DFT results

WCu2Pt (P4/mmm); PBE; N(E) within ~0.2 eV of EF 1.205 states/eV per atom; average Fermi velocity 2.701 10⁵ m/s
tetragonal NbZr2HfN4 (I-4m2, tetragonal); r2SCAN; volume 11.6 Å³/atom